Simulation summary

According to r²SCAN, Ti2N2S (Cmc2_1) has a calculated bandgap of 1.57 eV.